{"compound": "LiMoO2", "space_group": "P-1, No. 2", "method": "strained cells' levels (r²SCAN, without spin-orbit coupling)", "electrons' deformation potential [eV]": 2.3}
{"compound": "Cu2CdO4", "space_group": "I4_1/a, No. 88", "system": "temperature: 900, bands: hse06, carriers: electrons, doping: 19", "method": "strained cells' levels (r²SCAN, without spin-orbit coupling)", "electrons' deformation potential [eV]": 1.5}
{"compound": "Cu3Au3Ta2Te8", "space_group": "R3m, No. 160", "system": "temperature: 900, bands: hse06, carriers: electrons, doping: 19", "method": "strained cells' levels (r²SCAN, without spin-orbit coupling)", "electrons' deformation potential [eV]": 0.6}
{"compound": "Bi6TeO12", "space_group": "R-3, No. 148", "system": "temperature: 900, bands: hse06, carriers: electrons, doping: 19", "method": "strained cells' levels (r²SCAN, without spin-orbit coupling)", "electrons' deformation potential [eV]": 2.8}
{"compound": "Ge4SiTe5", "space_group": "R3m", "system": "temperature: 600, bands: hse06, carriers: electrons, doping: 19", "method": "strained cells' levels (r²SCAN, without spin-orbit coupling)", "electrons' deformation potential [eV]": 2.7}
{"compound": "CuZnAuSiTe4", "space_group": "I-4, No. 82", "system": "temperature: 600, bands: hse06, carriers: electrons, doping: 19", "method": "strained cells' levels (r²SCAN, without spin-orbit coupling)", "electrons' deformation potential [eV]": 5.3}
{"compound": "CdZnSb2", "space_group": "P2_1/c, No. 14", "system": "temperature: 600, bands: hse06, carriers: electrons, doping: 19", "method": "strained cells' levels (r²SCAN, without spin-orbit coupling)", "electrons' deformation potential [eV]": 2.1}
{"compound": "In2Te4S", "space_group": "P-1, No. 2", "system": "temperature: 300, bands: hse06, carriers: electrons, doping: 19", "method": "strained cells' levels (r²SCAN, without spin-orbit coupling)", "electrons' deformation potential [eV]": 1.8}
{"compound": "CuIn3Se5", "space_group": "P1, No. 1", "method": "strained cells' levels (r²SCAN, without spin-orbit coupling)", "electrons' deformation potential [eV]": 2.5}
{"compound": "Sr3LuBi3", "space_group": "P2_13, No. 198", "system": "temperature: 600, bands: hse06, carriers: electrons, doping: 19", "method": "strained cells' levels (r²SCAN, without spin-orbit coupling)", "electrons' deformation potential [eV]": 1.4}
{"compound": "CsNa3Ga4Sb16", "space_group": "Pm, No. 6", "system": "temperature: 600, bands: hse06, carriers: electrons, doping: 19", "method": "strained cells' levels (r²SCAN, without spin-orbit coupling)", "electrons' deformation potential [eV]": 3.1}
{"compound": "CsGe7P15", "space_group": "R3m, No. 160", "system": "temperature: 900, bands: hse06, carriers: electrons, doping: 19", "method": "strained cells' levels (r²SCAN, without spin-orbit coupling)", "electrons' deformation potential [eV]": 1.5}
{"compound": "Pd3SnO8", "space_group": "P2_1/c, No. 14", "system": "temperature: 900, bands: hse06, carriers: electrons, doping: 19", "method": "strained cells' levels (r²SCAN, without spin-orbit coupling)", "electrons' deformation potential [eV]": 5.0}
{"compound": "Ag2MgSiTe4", "space_group": "I-4, No. 82", "system": "temperature: 900, bands: hse06, carriers: electrons, doping: 19", "method": "strained cells' levels (r²SCAN, without spin-orbit coupling)", "electrons' deformation potential [eV]": 3.3}
{"compound": "Cd2SnGeP4", "space_group": "I-4, No. 82", "method": "strained cells' levels (r²SCAN, without spin-orbit coupling)", "electrons' deformation potential [eV]": 6.8}
{"compound": "InGa3O6", "space_group": "R-3, No. 148", "system": "temperature: 300, bands: hse06, carriers: electrons, doping: 19", "method": "strained cells' levels (r²SCAN, without spin-orbit coupling)", "electrons' deformation potential [eV]": 8.7}
{"compound": "ScGe2SbTe6", "space_group": "R3, No. 146", "system": "temperature: 600, bands: hse06, carriers: electrons, doping: 19", "method": "strained cells' levels (r²SCAN, without spin-orbit coupling)", "electrons' deformation potential [eV]": 0.5}
{"compound": "LiInSb4", "space_group": "F222", "system": "temperature: 600, bands: hse06, carriers: electrons, doping: 19", "method": "strained cells' levels (r²SCAN, without spin-orbit coupling)", "electrons' deformation potential [eV]": 2.1}
{"compound": "β′-MoO3", "space_group": "P2_1/c, No. 14", "system": "temperature: 900, bands: hse06, carriers: electrons, doping: 19", "method": "strained cells' levels (r²SCAN, without spin-orbit coupling)", "electrons' deformation potential [eV]": 5.6}
{"compound": "Sn3TeSe2", "space_group": "Pnma", "system": "temperature: 600, bands: hse06, carriers: electrons, doping: 19", "method": "strained cells' levels (r²SCAN, without spin-orbit coupling)", "electrons' deformation potential [eV]": 2.9}
{"compound": "GaGeO2N", "space_group": "C2/m", "system": "temperature: 300, bands: hse06, carriers: electrons, doping: 19", "method": "strained cells' levels (r²SCAN, without spin-orbit coupling)", "electrons' deformation potential [eV]": 9.0}
{"compound": "Tl2CaSe2", "space_group": "R-3m, No. 166", "system": "temperature: 600, bands: hse06, carriers: electrons, doping: 19", "method": "strained cells' levels (r²SCAN, without spin-orbit coupling)", "electrons' deformation potential [eV]": 2.2}
{"compound": "CdTe2", "space_group": "Pa-3, No. 205", "system": "temperature: 600, bands: hse06, carriers: electrons, doping: 19", "method": "strained cells' levels (r²SCAN, without spin-orbit coupling)", "electrons' deformation potential [eV]": 1.8}
{"compound": "CuHg2AlTe4", "space_group": "I-42m", "system": "temperature: 600, bands: hse06, carriers: electrons, doping: 19", "method": "strained cells' levels (r²SCAN, without spin-orbit coupling)", "electrons' deformation potential [eV]": 6.0}
{"compound": "Zr2Ni2InBi", "space_group": "I-42d, No. 122", "system": "temperature: 900, bands: hse06, carriers: electrons, doping: 19", "method": "strained cells' levels (r²SCAN, without spin-orbit coupling)", "electrons' deformation potential [eV]": 0.6}
{"compound": "Ba2GeP4", "space_group": "I-42d, No. 122", "system": "temperature: 600, bands: hse06, carriers: electrons, doping: 19", "method": "strained cells' levels (r²SCAN, without spin-orbit coupling)", "electrons' deformation potential [eV]": 2.7}
{"compound": "As2Te2Se", "space_group": "P21/c", "system": "temperature: 600, bands: hse06, carriers: electrons, doping: 19", "method": "strained cells' levels (r²SCAN, without spin-orbit coupling)", "electrons' deformation potential [eV]": 1.1}